DFT results

NaC (sodium carbide) (space group Immm, No. 71), (010) surface plane, 13.5 Å slab by DFT-PBEsol => computed VBM–CBM gap 3.0 eV
ZnMg$_{2}$Ba$_{3}$ (space group P4/mmm, No. 123), (101) surface plane, 11.7 Å slab by HSEsol => computed VBM–CBM gap 0.0 eV
AlLu$_{2}$LaO$_{6}$ (space group Pmn2$_{1}$, No. 31), (010) surface plane, 11.1 Å slab by HISS => computed VBM–CBM gap 4.8 eV
Sc6IrAs2 (space group P-62m), (10-10) surface, 6.3 Å film by DFT-r2SCAN => computed VBM–CBM gap 0.0 eV
Ba2Sr2N2FBr (space group P2/m) by B3PW91 => computed VBM–CBM gap 2.7 eV
Al$_{2}$InNi$_{4}$Y (space group C2/m, No. 12) by DFT-HSE06 => computed VBM–CBM gap 0.0 eV
Nb5Bi (space group Cmmm), (100) surface, 9.2 Å film by AM05 => computed VBM–CBM gap 0.0 eV
TaAs$_{2}$ (tantalum diarsenide) (space group I4/mmm, No. 139), (110) surface plane, 9.6 Å slab by r²SCAN+SOC => computed VBM–CBM gap 0.0 eV
WO$_{2}$F$_{2}$ (tungsten difluoride dioxide) (space group Cc, No. 9) by HLE17 => computed VBM–CBM gap 2.4 eV
Cu4Ni2InSn (space group Imma) by DFT-PBEsol => computed VBM–CBM gap 0.0 eV
NbNaK$_{2}$O$_{4}$ (space group I$\bar{4}$, No. 82) by DFT-r2SCAN => computed VBM–CBM gap 4.5 eV
CaTiF6 (space group C2/m), (100) surface, 12.3 Å film by DFT-HSE06 => computed VBM–CBM gap 6.8 eV
GaAlFe$_{2}$La$_{4}$C$_{2}$ (space group I4/mmm, No. 139) by DFT-HSE06 => computed VBM–CBM gap 0.0 eV
IrAg2Zn8 (space group Immm), (001) surface, 11.4 Å film by DFT-HSE06 => computed VBM–CBM gap 0.0 eV
SnInTi$_{4}$C$_{2}$ (space group P$\bar{6}$m2, No. 187), (11$\bar{2}$0) surface plane, 4.7 Å slab by HSE12s => computed VBM–CBM gap 0.0 eV
TaHf$_{3}$Sb$_{4}$ (space group R3, No. 146) by r²SCAN+SOC => computed VBM–CBM gap 0.0 eV